Calculated properties

We ran r2SCAN meta-GGA on the (100) face of intermetallic Zr2Sn in Pnma (top layer Zr, then Zr and Sn) and found that its surface energy γ is 1.68 J m⁻². We ran HSE06 hybrid DFT on the (100) face of orthorhombic ruthenium sesquisilicide (top layer a half layer of Si, then Si and 2 Ru, from the bulk band edges) and found that its electron affinity is 3.92 eV. When the (Li_i + Sc_Hf) complex in monoclinic hafnium oxide in P2_1/c is calculated with HSE06 hybrid DFT (remark: some electrons of Sc_Hf–Li_i(-1) may be the host's own; at or just beyond a band edge in HSE06), the double acceptor level (-1/-2) above E_v is 5.70 eV and the double acceptor level (-1/-2) below E_c is -0.01 eV. When the calcium nickel nitride Ca2NiN2 in I4/mmm is calculated with r2SCAN meta-GGA, the hull distance is 0.0 meV/atom, the E_coh is 4.53 eV per atom and the calculated density is 3.63 g/cm³. When the point defect N_Se in cesium yttrium cadmium selenide CsYCdSe3 in Cmcm (4c lattice site at (0, 0.94, 0.25) in reduced coordinates) is calculated with r2SCAN+rVV10 with HSE06 band edges (remark: further charges may be stable), the spectral width of the emission at T = 300 K (e⁻ capture, initial q = 0) is 0.43 eV. We ran r2SCAN meta-GGA on the (100) face of FeSi-type ZrSb (top layer ZrSb, then ZrSb) and found that its outward relaxation of surface Sb atoms relative to the slab center is 0.28 angstrom and its outward relaxation of surface Zr atoms relative to the slab center is -0.23 angstrom. We ran r2SCAN with HSE06 band edges on the point defect Si_N in orthorhombic magnesium silicon nitride in Pna2_1 (crystallographic site 4a located at 0.11, 0.16, 0.42) (remark: further charges may be stable) and found that its acceptor level (0/-1) above E_v is 2.96 eV and its acceptor level (0/-1) below E_c is 2.58 eV. When a disordered solid solution of (ScxGd1−x)2O3 (x = 0.75) in Ia-3 is calculated with r2SCAN meta-GGA, the average volume per atom is 12.8 Å³ per atom. When the (010) surface of Sr3Zn2In4 in C2/m (ending in Sr3Zn2In4 over Sr3Zn2In4) is calculated with r2SCAN meta-GGA, the directionally averaged tensile surface stress is 0.8 N/m. When the (10-1) face of pseudowollastonite-type strontium metasilicate (top layer O, then Sr, from the bulk band edges) is calculated with r2SCAN meta-GGA, the electron affinity is 1.88 eV. When the (100) surface of CsMn2V2O7Cl in Pma2 (ending in half a plane of Mn2Cl over O, from the bulk band edges) is calculated with HSE06 hybrid DFT, the IP is 6.02 eV. We ran r2SCAN meta-GGA on CuGa3As2Se2 in P-4m2 and found that its average volume per atom is 22.3 Å³ per atom.